Computed values

Hf5SiN8 [No. 166] by PET-OMat-S (machine-learned potential) -> isotropic shear modulus μ (Hill approximation) 89.12 GPa, isotropic Young's modulus in the Voigt–Reuss–Hill (VRH) scheme 233.9 GPa, single-crystal elastic constant C11 385.7 GPa, single-crystal elastic constant C12 138.1 GPa, single-crystal elastic constant C13 124.6 GPa, single-crystal elastic constant C33 328.9 GPa